Simulation summary

formula & space group & system & theory & remark & result \\
\hline
rhombohedral LaAlO3 & R-3c & Ca on La's site next to Sr on La's site & DFT-HSE06 & the host may rearrange around Ca_La–Sr_La(+1); a lower state of Ca_La–Sr_La(+1) may be missing; the host may rearrange around Ca_La–Sr_La(0) & transition level above valence band (+1/0) 0.15 eV; transition level below conduction band (+1/0) 5.31 eV \\
CaInIrO6 & P-31c & - & DFT-r2SCAN & - & Curie Weiss temperature 61 K \\
CuC₄N₂H₄Cl₂ & C2/m & at 300 K & r2SCAN+rVV10 & - & median free path (heat carriers) 9.2 nm \\
Nb4AuGaC2 & P-6m2 & - & DFT-r2SCAN & - & field gradient Vzz (Au) -33.9 ×10²¹ V/m²; field gradient's asymmetry (Au) 0.00; quadrupole coupling size (Au) 449 MHz; highest NQR line (Au) 225 MHz \\
Sc₄AuS₂ & Cmcm & - & DFT-r2SCAN & - & field gradient Vzz (Au) -21.0 ×10²¹ V/m²; field gradient's asymmetry (Au) 0.85; quadrupole coupling size (Au) 277 MHz; highest NQR line (Au) 154 MHz \\
Zn₄P₆ON₁₂ & I4̄3m & at 300 K & DFT-r2SCAN & - & lattice thermal conductivity 29 W/(m K); lattice thermal conductivity in 100 nm grains 8.7 W/(m K); lattice thermal diffusivity 13 mm²/s \\
MnPdF₆ & R3̄ & - & r2SCAN+U & - & mean electron effective mass 7.20 m_e \\
Nb(100) on PbS(100) & - & - & r2SCAN+rVV10 with HSE06 band edges & this method failed a lab check: a barrier's change between two metals on one substrate & electron barrier -0.04 eV \\
MgUB₂O₇ & Pbcm & at 300 K & DFT-r2SCAN & - & frequency below which heat is carried (50%) 54 cm-1; frequency below which heat is carried (90%) 167 cm-1 \\
Rb₂LiVO₄ & Cmc2₁ & at 300 K & DFT-r2SCAN & - & four phonon percent of heat carrying phonons scattering 14; tunnelling percent of conductivity 27 \\
RbHgCdBr₅ & C2/c & - & r2SCAN+rVV10 & - & quadrupole coupling size (Hg) 83.9 MHz; highest NQR line (Hg) 44.1 MHz \\
KFeSeS & C2 & - & r2SCAN+SOC & - & magnetic anisotropy constant 0.11 MJ/m³; magnetic anisotropy energy 0.073 meV per magnetic atom \\
Ti₄FeRh & P4/mmm & - & DFT-r2SCAN & - & log moment slope with log volume 19.4; hydrostatic bulk modulus 140 GPa \\
MgTiNi₂Sb₂ & I4̄2d & - & DFT-r2SCAN & - & hole polaron mass 0.80 m_e \\
CuAuSb4 & P21/c & 197Au Mössbauer spectrum & DFT-r2SCAN & - & quadrupole splitting (Au) -0.19 mm/s; field gradient Vzz (Au) -1.63 ×10²¹ V/m²; field gradient's asymmetry (Au) 0.68 \\
NbP(001)/GaAs(110) stack & - & - & r2SCAN+rVV10 & - & interface dipole -0.21 eV \\
Sr₅Nb₄O₁₅ & P3̄c1 & holes & r2SCAN+SOC & The holes are so heavy that they may hop rather than move in bands, which the calculation assumes & highest power factor over relaxation time (600 K) 14 ×10¹⁰ W/(m K² s); highest power factor over relaxation time (900 K) 15 ×10¹⁰ W/(m K² s) \\
Ag₂CoCr₂S₆ & C2/m & - & r2SCAN+SOC & - & magnetic anisotropy constant 0.18 MJ/m³; magnetic anisotropy energy 0.12 meV per magnetic atom; magnetic anisotropy field 1.7 T; magnetic hardness parameter 1.75; bound on the energy product 15 kJ/m³ \\
Nb6WFe & I4/mmm & - & DFT-r2SCAN & - & mean spins by Hirshfeld partitioning (Fe) 2.14 μB \\
CoSn₂ & Cmce & - & DFT-r2SCAN & - & elastic constant (C13) 27.3 GPa; elastic constant (C23) 15.2 GPa \\
Co4AlGe & Pmc21 & - & r2SCAN+SOC & - & magnetic anisotropy constant 0.78 MJ/m³; magnetic anisotropy energy 0.084 meV per magnetic atom; magnetic anisotropy field 2.4 T; magnetic hardness parameter 1.22; bound on the energy product 131 kJ/m³ \\
MgCr2S4 & P-3m1 & - & r2SCAN+SOC & - & magnetic anisotropy constant 0.021 MJ/m³; magnetic anisotropy energy 0.0079 meV per magnetic atom \\
stibnite Sb₂S₃ & - & substitutional fluorine on the sulfur site, site 4c at 0.38 0.25 0.56 & DFT-HSE06 & further charges may be stable & transition level above valence band (+1/-1) 1.48 eV; transition level below conduction band (+1/-1) 0.33 eV \\
ordered ZnTe₀.₈Se₀.₂ & P3m1 & - & HSE06+SOC & - & undoped conductivity over relaxation time (c, 600 K) 2e-06 ×10¹⁸ per Ω m s; undoped conductivity over relaxation time (c, 900 K) 0.00013 ×10¹⁸ per Ω m s \\